Simulation summary

crystal & space group & case & method & remark & result \\
\hline
ordered Zr₀.₅Ti₀.₅N & No. 123 & - & DFT-LDA & - & D(E) averaged from about 0.4 eV below to about 0.4 eV above EF 0.419 states/eV per atom \\
Sc5Si3 & P63/mcm & - & TPSS & - & D(E) averaged from about 0.4 eV below to about 0.4 eV above EF 0.667 states/eV per atom \\
NbWSi4 & Cmmm & neutral Si vacancy (next to 3 Nb, 5 Si and 2 W), 36-atom cell & r2SCAN meta-GGA & - & D(E) averaged from about 0.4 eV below to about 0.4 eV above EF 0.333 states/eV per atom \\
Se₄SnZr & No. 12 & point defect v_Zr[0], 36-site supercell & r2SCAN+rVV10 & - & D(E) averaged from about 0.4 eV below to about 0.4 eV above EF 0.403 states/eV per atom \\
ordered Hf₀.₅Zr₀.₅C & No. 166 & point defect Zr_Hf[0], 28-site supercell & WC & - & D(E) averaged from about 0.4 eV below to about 0.4 eV above EF 0.155 states/eV per atom \\
TaSe2 & - & sheet & PW91 & doubtful & D(E) averaged from about 0.4 eV below to about 0.4 eV above EF 0.478 states/eV per atom \\
Cu₄Si₂Zr₃ & No. 157 & point defect As_Si, sublattice concentration 1/6 & DFT-LDA & - & D(E) averaged from about 0.4 eV below to about 0.4 eV above EF 0.419 states/eV per atom \\
ordered Si₀.₅Sn₀.₅ & No. 156 & - & SCAN & - & D(E) averaged from about 0.4 eV below to about 0.4 eV above EF 0.141 states/eV per atom \\
CrB-type BNi & - & point defect Cu_Ni, doped with 25% copper & DFT (PBE) & - & D(E) averaged from about 0.4 eV below to about 0.4 eV above EF 0.389 states/eV per atom \\
As₄Sc₃Th & No. 221 & point defect v_As[0] (next to 4 Sc and 2 Th), 32-site supercell & DFT-LDA & - & D(E) averaged from about 0.4 eV below to about 0.4 eV above EF 0.403 states/eV per atom \\
NiAsP & Pca21 & neutral Ni vacancy, 24-atom cell & PBE+rVV10L & - & D(E) averaged from about 0.4 eV below to about 0.4 eV above EF 0.362 states/eV per atom \\
C₃Hf₄N & No. 166 & point defect B_C (site 2 of 2), sublattice concentration 1/12 & DFT (PBEsol) & - & D(E) averaged from about 0.4 eV below to about 0.4 eV above EF 0.159 states/eV per atom \\
Si₈Ta₃Ti & No. 21 & point defect v_Ta[0] (10-fold site), 24-site supercell & DFT (PBEsol) & - & D(E) averaged from about 0.4 eV below to about 0.4 eV above EF 0.280 states/eV per atom \\
CN₃Ti₄ & No. 221 & - & PW91 & - & D(E) averaged from about 0.4 eV below to about 0.4 eV above EF 0.361 states/eV per atom \\
NaLiHg & P-6m2 & neutral Li-on-Hg antisite, 36-atom cell & LAK & - & D(E) averaged from about 0.4 eV below to about 0.4 eV above EF 0.416 states/eV per atom \\
Hf₂NbO₈Ru & No. 35 & - & DFT (PBE) & doubtful: the average over energy may be far from the value at the Fermi level itself, and can even change the other way & D(E) averaged from about 0.4 eV below to about 0.4 eV above EF 0.309 states/eV per atom; spin polarization around the Fermi energy -75.33 % \\
rock-salt CZr & - & point defect v_C[0], 32-site supercell & DFT (PBE) & - & D(E) averaged from about 0.4 eV below to about 0.4 eV above EF 0.227 states/eV per atom \\
Ta3B2 & P4/mbm & - & r2SCAN meta-GGA & - & D(E) averaged from about 0.4 eV below to about 0.4 eV above EF 0.264 states/eV per atom \\
MgPPd₅ & No. 123 & - & r2SCAN meta-GGA & doubtful & D(E) averaged from about 0.4 eV below to about 0.4 eV above EF 0.298 states/eV per atom \\
ordered V₃Ge₀.₅Si₀.₅ & No. 200 & point defect Si_Ge[0], 32-site supercell & PW91 & doubtful & D(E) averaged from about 0.4 eV below to about 0.4 eV above EF 1.162 states/eV per atom \\
CoNiSi₄ & No. 166 & point defect Ru_Co, sublattice concentration 1/4 & DFT (PBEsol) & - & D(E) averaged from about 0.4 eV below to about 0.4 eV above EF 0.230 states/eV per atom \\
C₂N₂Nb₃Ti & No. 187 & point defect v_N[0], 32-site supercell & r2SCAN meta-GGA & - & D(E) averaged from about 0.4 eV below to about 0.4 eV above EF 0.403 states/eV per atom \\
AlAsIn₂N₂ & No. 6 & point defect Zn_Al (site 1 of 2), sublattice concentration 1/4 & DFT (PBEsol) & - & D(E) averaged from about 0.4 eV below to about 0.4 eV above EF 0.085 states/eV per atom \\
TaSi4C5 & P3m1 & As substituting for C (site 3 of 5), 1 in 20 & DFT-LDA & - & D(E) averaged from about 0.4 eV below to about 0.4 eV above EF 0.174 states/eV per atom \\
Se₄Ti₅ & No. 87 & point defect Seᵢ[0], 27-site supercell & r2SCAN meta-GGA & - & D(E) averaged from about 0.4 eV below to about 0.4 eV above EF 0.681 states/eV per atom \\
TaNbN & P31m & neutral Nb vacancy, 27-atom cell & DFT (PBEsol) & - & D(E) averaged from about 0.4 eV below to about 0.4 eV above EF 0.384 states/eV per atom \\
ordered Ba₀.₇₅Sr₀.₂₅ & No. 225 & point defect v_Ba[0] (next to 8 Ba), 32-site supercell & SCAN & - & D(E) averaged from about 0.4 eV below to about 0.4 eV above EF 1.404 states/eV per atom \\
C₅Ti₄W & No. 166 & - & DFT-LDA & - & D(E) averaged from about 0.4 eV below to about 0.4 eV above EF 0.264 states/eV per atom \\
B₄Y & No. 127 & point defect F_B (site 2 of 3), sublattice concentration 1/32 & DFT-LDA & - & D(E) averaged from about 0.4 eV below to about 0.4 eV above EF 0.145 states/eV per atom \\
PtPdGe2 & Pmn21 & neutral Pd vacancy, 32-atom cell & DFT (PBE) & - & D(E) averaged from about 0.4 eV below to about 0.4 eV above EF 0.316 states/eV per atom \\
AgCoCu₂ & No. 25 & point defect Co_Cu[0] (site 1 of 2), 32-site supercell & DFT (PBEsol) & - & D(E) averaged from about 0.4 eV below to about 0.4 eV above EF 0.866 states/eV per atom; spin polarization around the Fermi energy -62.17 %; total spin moment per cell 14.34 μB; largest atomic spin magnetic moment 1.694 μB \\
Pt₃S₃Se₂Te & No. 8 & point defect Fe_Pt (next to 3 S, 1 Se and 2 Te), sublattice concentration 1/9 & r2SCAN meta-GGA & - & D(E) averaged from about 0.4 eV below to about 0.4 eV above EF 0.215 states/eV per atom; spin polarization around the Fermi energy -21.02 %; total spin moment per cell 1.026 μB; largest atomic spin magnetic moment 1.211 μB \\